- rhombohedral ZnGaPS (R3m, rhombohedral), (11-20) slab, 3.8 Å film: HSE06@PBE conduction band minimum below the vacuum level 3.01 eV
- cubic ZrB12 (Fm-3m, cubic), (001) slab, 11.1 Å film: PET-OMAD-S (machine-learned potential) E_surf 3.54 J m⁻²
- rhombohedral Pb2TeS (R-3m, rhombohedral), (11-20) slab, 8.7 Å film: DFT (PBEsol) mean nearest-neighbour (NN) spacing 2.812 Å, slab thickness between the outermost nuclei 6.812 Å, smallest interatomic separation 2.733 Å
- monoclinic HfZrTi2Mo2N6 (Pm, monoclinic): vdW-DF-cx (remark: doubtful: it includes the strain energy of another functional's geometry) E_f -1.47 eV/atom